Simulation summary

Calculations on BaGeV2O8 (space group C2/m) with hybrid DFT (HSE06) yield a high-frequency dielectric constant ε_∞ of 3.42, an optical refractive index of 1.85, an optical anisotropy Δn of 0.066, a sub-bandgap reflectance of 0.089 and an electronic polarisability of 18.7 Å³ per formula unit.
Calculations on Rb4CdV5O15Cl (space group P4) with DFT (r2SCAN) yield a high-frequency dielectric constant ε_∞ of 3.30, a lattice contribution to the static dielectric constant of 7.41, an optical refractive index of 1.82, an optical anisotropy Δn of 0.218, a sub-bandgap reflectance of 0.084 and an electronic polarisability of 48.2 Å³ per formula unit.
With hybrid DFT (HSE06), we obtain for Ni2Fe3P6TeO24 (space group R3) a high-frequency dielectric constant ε_∞ of 3.44, an optical refractive index of 1.85, an optical anisotropy Δn of 0.023, a sub-bandgap reflectance of 0.090 and an electronic polarisability of 46.7 Å³ per formula unit.
With DFT (r2SCAN), we obtain for Tb(OH)2Cl (space group P21/m) a high-frequency dielectric constant ε_∞ of 3.32, a lattice contribution to the static dielectric constant of 6.53, an optical refractive index of 1.82, an optical anisotropy Δn of 0.062, a sub-bandgap reflectance of 0.085 and an electronic polarisability of 7.44 Å³ per formula unit.
Calculations on CdSiN2 (space group I-42d) with DFT (r2SCAN) yield a high-frequency dielectric constant ε_∞ of 5.35, a lattice contribution to the static dielectric constant of 5.67, an optical refractive index of 2.31, an optical anisotropy Δn of 0.063, a sub-bandgap reflectance of 0.157 and an electronic polarisability of 6.65 Å³ per formula unit.
Calculations on Ca3SnSi2O9 (space group P21/c) with DFT (r2SCAN) yield a high-frequency dielectric constant ε_∞ of 3.06, a lattice contribution to the static dielectric constant of 6.41, an optical refractive index of 1.75, an optical anisotropy Δn of 0.011, a sub-bandgap reflectance of 0.074 and an electronic polarisability of 18.7 Å³ per formula unit.
Calculations on La3(TeO6)(BO3) (space group P63) with DFT (r2SCAN) yield a high-frequency dielectric constant ε_∞ of 3.80, a lattice contribution to the static dielectric constant of 9.88, an optical refractive index of 1.95, an optical anisotropy Δn of 0.011, a sub-bandgap reflectance of 0.103 and an electronic polarisability of 22.6 Å³ per formula unit.
With hybrid DFT (HSE06), we obtain for Sc3BO6 (space group Cmc21) a high-frequency dielectric constant ε_∞ of 3.94, an optical refractive index of 1.98, an optical anisotropy Δn of 0.041, a sub-bandgap reflectance of 0.109 and an electronic polarisability of 11.9 Å³ per formula unit.
Calculations on PtSnO4 (space group P2/m) with hybrid DFT (HSE06) yield a high-frequency dielectric constant ε_∞ of 5.49, an optical refractive index of 2.34, an optical anisotropy Δn of 0.398, a sub-bandgap reflectance of 0.161 and an electronic polarisability of 9.87 Å³ per formula unit.
Calculations on α-Cu3V2O8 (space group P-1) with r²SCAN and HSE06 yield a high-frequency dielectric constant ε_∞ of 4.37, a lattice contribution to the static dielectric constant of 4.56, an optical refractive index of 2.09, an optical anisotropy Δn of 0.257, a sub-bandgap reflectance of 0.124 and an electronic polarisability of 19.6 Å³ per formula unit.
Calculations on Fe(BF4)F (space group C2/c) with hybrid DFT (HSE06) yield a high-frequency dielectric constant ε_∞ of 1.89, an optical refractive index of 1.38, an optical anisotropy Δn of 0.038, a sub-bandgap reflectance of 0.025 and an electronic polarisability of 5.02 Å³ per formula unit.
With r²SCAN and r²SCAN+rVV10, we obtain for AgTaO(SeO3)2 (space group Cmcm) a high-frequency dielectric constant ε_∞ of 4.36, a lattice contribution to the static dielectric constant of 20.7, an optical refractive index of 2.09, an optical anisotropy Δn of 0.263, a sub-bandgap reflectance of 0.124 and an electronic polarisability of 19.0 Å³ per formula unit.
With hybrid DFT (HSE06), we obtain for CaMn3Sn4O12 (space group Im-3) a high-frequency dielectric constant ε_∞ of 4.06, an optical refractive index of 2.01, an optical anisotropy Δn of 0.000, a sub-bandgap reflectance of 0.113 and an electronic polarisability of 28.7 Å³ per formula unit.
With hybrid DFT (HSE06), we obtain for Mg4Te3S (space group Pmm2) a high-frequency dielectric constant ε_∞ of 4.74, an optical refractive index of 2.18, an optical anisotropy Δn of 0.004, a sub-bandgap reflectance of 0.137 and an electronic polarisability of 32.1 Å³ per formula unit.
With DFT (r2SCAN), we obtain for spinel ZnIn2O4 (space group Fd-3m) a high-frequency dielectric constant ε_∞ of 4.22, a lattice contribution to the static dielectric constant of 6.32, an optical refractive index of 2.05, an optical anisotropy Δn of 0.000, a sub-bandgap reflectance of 0.119 and an electronic polarisability of 11.0 Å³ per formula unit.
With r²SCAN+U and HSE06, we obtain for MgCrO3 (space group P-1) a high-frequency dielectric constant ε_∞ of 4.87, a lattice contribution to the static dielectric constant of 10.4, an optical refractive index of 2.21, an optical anisotropy Δn of 0.373, a sub-bandgap reflectance of 0.142 and an electronic polarisability of 6.60 Å³ per formula unit.